DFT results

compound  case  method  remark  adsorbate binding energy Eb (more negative = stronger binding) [eV]
RuCpEt(CO)2 adsorbed on dried amorphous SiO2, with strained, exposed Si and 1.4 free OH per nm²  molecularly adsorbed at 0.69 per nm²  r²SCAN+rVV10  this method missed its lab check; one small patch, and a learned potential made the glass; the surface is metastable, as it has a lower form  -0.88
AlMe2Cl adsorbed on hydroxylated MgO(111), with 13.1 bridging OH per nm²  molecularly adsorbed at 1.09 per nm²  r²SCAN+rVV10  not checked against measurements; counts from the monomer, though the vapour can be largely dimers  -2.06